1. chalcopyrite CuBS$_{2}$: DFT (PBE) reciprocal of the direction-averaged inverse hole effective mass 0.693 m_e
2. orthorhombic zinc silicon nitride, under 15 GPa: DFT (PBEsol) (remark: doubtful) reciprocal of the direction-averaged inverse hole effective mass 1.110 m_e
3. cesium strontium bromide (Cm): rSCAN (remark: doubtful) reciprocal of the direction-averaged inverse hole effective mass 1.685 m_e
4. HfNF (F$\bar{4}$3m): rSCAN (remark: doubtful) reciprocal of the direction-averaged inverse hole effective mass 1.329 m_e
5. SnGeSi$_{2}$O$_{8}$ (C2/m): DFT-LDA reciprocal of the direction-averaged inverse hole effective mass 1.311 m_e
6. tantalum(V) oxide (Pmm2), (001) in-plane biaxial strain of -1%: r²SCAN+rVV10 reciprocal of the direction-averaged inverse hole effective mass 1.834 m_e
7. SrPbHf$_{2}$O$_{6}$ (Pmm2): mBJ (remark: doubtful) reciprocal of the direction-averaged inverse hole effective mass 2.117 m_e
8. ordered Ge$_{2.5}$Si$_{0.5}$N$_{4}$ (Pm): rev-vdW-DF2 (remark: doubtful) reciprocal of the direction-averaged inverse hole effective mass 6.668 m_e
9. arsenopyrite (iron sulfarsenide), (100) in-plane biaxial strain of -4.5%: RPBE (remark: doubtful) reciprocal of the direction-averaged inverse hole effective mass 0.966 m_e
10. fluorite-type strontium chloride, +2% (001) biaxial strain, out-of-plane dimension fixed: DFT (PBEsol) reciprocal of the direction-averaged inverse hole effective mass 1.026 m_e, elastic strain energy 6.019 meV per atom, mean in-plane stress σ$_{∥}$ (positive = tensile) 1.709 GPa
11. Sc2InAl3Mg3O12 (Cm), +1.5% biaxial strain in the (001) plane, other dimensions held: r2SCAN meta-GGA (remark: doubtful) reciprocal of the direction-averaged inverse hole effective mass 2.435 m_e
12. Y$_{3}$ScO$_{6}$ (P3m1): DFT (PBE) reciprocal of the direction-averaged inverse hole effective mass 0.985 m_e
13. strontium orthovanadate (R$\bar{3}$m), uniaxially strained by +1.2% along [0001]: DFT (PBEsol) (remark: doubtful) reciprocal of the direction-averaged inverse hole effective mass 1.992 m_e
14. ZrSi$_{2}$N$_{4}$ (P2$_{1}$/m): DFT (PBE) (remark: doubtful) reciprocal of the direction-averaged inverse hole effective mass 1.528 m_e
15. Sr2TiSnO6 (Pmm2): DFT (PBEsol) (remark: doubtful) reciprocal of the direction-averaged inverse hole effective mass 1.105 m_e
16. La$_{2}$PbSiO$_{6}$ (I4/m): DFT (PBE) reciprocal of the direction-averaged inverse hole effective mass 1.853 m_e